First-principles data

Within DFT-LDA, AgAlSeSO8 (Cm) (remark: doubtful: it includes the strain energy of another functional's geometry) is found to have a mixing enthalpy with respect to C2/m AgAlSe2O8 and C2/m AgAlS2O8 of 6.521 meV per atom.